DFT results

| Compound | Symmetry | Case | Theory | Remark | Vacuum work function [eV] |
|---|---|---|---|---|---|
| Ag1 Ni1 Pt2 | No. 123 | (110)-oriented surface, 3.9 Å thin film | r2SCAN meta-GGA | doubtful | 5.12 |
| Ir1 Mg2 Nb1 | No. 216 | (110)-oriented surface, 13.5 Å thin film | r2SCAN+rVV10 | - | 3.95 |
| La2Mo2C3 | C2/m | (010) surface, 3.4 Å film | r2SCAN meta-GGA | - | 2.03 |
| Sc4C2F | R-3m | (11-20) surface, 4.9 Å film | HISS | - | 3.06 |
| Al1 Zn7 | No. 139 | (100)-oriented surface, 5.8 Å thin film | HISS | - | 4.36 |
| Ag3 Co1 Cu2 | No. 12 | (100)-oriented surface, 12.3 Å thin film | HSE06 hybrid DFT | doubtful | 4.14 |
| Co1 La3 | No. 62 | (100)-oriented surface, 10.4 Å thin film | SOGGA | - | 2.96 |
| Ta2NbP3 | R32 | (10-10) surface, 8.2 Å film | r2SCAN meta-GGA | - | 4.14 |